Computed values

HSE06 run on rhombohedral HLaO (space group R-3m), (11-20) face, film thickness 6.0 Å finished: calculated Eg = 3.31 eV
r²SCAN-L run on rhombohedral Cl₄HNa₅ (space group R-3m) finished: electron effective mass = 0.43 m0
r²SCAN+D3(BJ) run on trigonal cesium iridium palladium oxide (Cs₂IrPdO₆) (space group P-3m1), neutral Cs interstitial (Csᵢ), 30-site supercell (remark: not the ground state) finished: total magnetic moment per cell = 8 μ_B, maximum local spin moment = 1.216 μ_B
HSE06 run on MgZn2S3 (space group Imm2), (010) surface, 5.8 Å film finished: E_vac − E_CBM = 3.33 eV